Calculated properties

crystal, symmetry, case, theory, remark, result
orthorhombic Cu₄PdO₅, "Cccm, #66", (101) surface, r²SCAN, may be polar, γ_surf 1.3 J/m2
Cu4(SO4)Te, P-1, -, r2SCAN+rVV10, -, heat of formation -0.7 eV/atom
orthorhombic Co₆InN₃, "Cmcm, #63", -, r²SCAN, -, volume 16 Å3/atom
cubic ScFeRuAl, "F4̄3m, #216", -, "a learned potential, on a structure that the potential relaxed and DFT didn't", -, "mean atomic volume of the structure optimised with a machine-learned potential and not with DFT 14.50 Å3/atom; energy of formation ΔEf from a machine-learned interatomic potential at the geometry optimized with that potential rather than DFT -0.354 eV/atom; MLIP energy above competing phases (MLIP-relaxed structure, no DFT relaxation) 147 meV per atom"
hexagonal Y₂ZrGeTe₆, "P6₃/mcm, #193", -, r2SCAN+rVV10, -, volumetric mass density 5.29 g/cc; energy above the lowest-energy combination of other phases 142 meV per atom; atomization energy per atom 4.41 eV/atom
Cu4O, Cmme, -, r²SCAN, -, heat of formation -0.3 eV/atom
triclinic SnSe₇, "P1, #1", -, r2SCAN+rVV10, -, net magnetization 0.0 μ_B/atom
FeCoGe2, R3m, -, r²SCAN, -, volume 16 Å3/atom